First-principles data

| formula | system | functional | remark | log10 of the uptake rate on Cu(111) over that on SiO2 (150 °C) | log10 of the uptake rate on Cu(111) over that on SiO2 (250 °C) | log10 of the uptake rate on Cu(111) over that on SiO2 (350 °C) |
|---|---|---|---|---|---|---|
| Cu(111) (clean) vs. a-SiO2 (4.1 OH nm⁻²) | initial uptake of (diisopropylamino)silane after the inhibitor aniline (100 Pa; a layer with a one-molecule gap in each cell wherever it stays), precursor at 10 Pa | transition-state theory on rev-vdW-DF2//r2SCAN+rVV10 (no better than guessing on published processes) | this method missed its lab check on sticking probabilities; first steps on ideal surfaces, not a film's selectivity; one patch of a glass that a learned potential made; the reference surface relaxed to a lower form; the slab has a lower form; this approach missed its lab check on selectivity; uptake on Cu(111) is rough | 0.1 | 1.0 | 1.9 |